WC predicts that the tetragonal Na<sub>5</sub>HCl<sub>4</sub> (100) surface (space group No. 139) (3.9 Å thick film) has a CBM depth below vacuum of 1.24 eV.